Calculated properties

| crystal | symmetry | system | method | remark | electron affinity [eV] |
|---|---|---|---|---|---|
| Cu2ZnBr4 | I-42m, No. 121 | (101)-oriented surface, slab thickness = 14.9 Å | EV93 | - | 3.13 |
| Cs3RbNa2As2 | P3m1, No. 156 | (11-20)-oriented surface, slab thickness = 5.4 Å | MS-B86bl | - | 1.46 |
| Ti2TeSe6 | - | vanadium-on-tellurium substitution in a sheet, substitution level 1/5 | HSE06 | doubtful | 5.39 |
| Pb5STe4 | C2/m, No. 12 | (010)-oriented surface, slab thickness = 4.5 Å | HSEsol+SOC | - | 3.59 |
| Ge2SnF8 | - | neutral fluorine vacancy (V_F) (site 1 of 3) in a sheet, 33 atoms per supercell | r2SCAN+rVV10 | doubtful | 4.94 |
| LaZnPO | P4/nmm, No. 129 | (100)-oriented surface, slab thickness = 10.0 Å | r2SCAN+rVV10 | - | 2.83 |
| Sr2ZnSb2 | Cmc21, No. 36 | (100)-oriented surface, slab thickness = 9.2 Å | LDA | - | 3.33 |
| CuCdAlTe3 | Cm, No. 8 | (010)-oriented surface, slab thickness = 4.3 Å | SOGGA | - | 3.18 |
| CaHgO2 | R-3m, No. 166 | (11-20)-oriented surface, slab thickness = 3.6 Å | PBEsol | - | 2.58 |
| Ag2SnSSe2 | Cmc21, No. 36 | (010)-oriented surface, slab thickness = 7.2 Å | PBEsol | - | 4.71 |
| Cs2SrZn2Se4 | C2/m, No. 12 | (010)-oriented surface, slab thickness = 8.5 Å | PBEsol | - | 2.61 |
| InCu3O2 | Cmce, No. 64 | (010)-oriented surface, slab thickness = 11.0 Å | r2SCAN | - | 4.25 |